Crystal & Case & Theory & Remark & Result \\
\hline
InGaZnO4 in a low-density amorphous state at 5.53 g/cm³ & Ga atom (neighbours O at 1.86, 1.93, 1.94 and 2.10 Å; H at 1.74 Å; nearest metal Zn at 3.14 Å; 1.74 Å from the defect) at interstitial H (charge -1; as H on metal; nearest metals Ga at 1.7 Å, Zn at 1.8 Å, Zn at 2.1 Å, Zn at 3.3 Å and Ga at 3.7 Å) & HSE06 on r²SCAN geometries & such values missed their lab check; a learned potential made the glass; usually not the lowest form at this charge; includes a lasting rearrangement of the glass & quadrupole coupling C_Q of ⁷¹Ga -7.9 MHz; field-gradient asymmetry η 0.49 \\
a-SiO2 (4.1 OH/nm²) & tricarbonyl(2,3-dimethylbutadiene)ruthenium adsorbed on a full inhibitor layer of trimethoxy(propyl)silane (bound by Si(nPr)(OMe)3 + H* → SiC5H13O2* + CH4O; 2.8 per nm²), 1.45 nm² supercell, gas pressure 10 Pa & transition-state theory on ωB97M-V//r²SCAN+rVV10 & not checked against measurements; one patch of a glass that a learned potential made; the slab has a lower form; with estimated vibrations & log10 of the equilibrium fractional coverage by the intact molecule, ignoring reactions (250 °C) -9.0 \\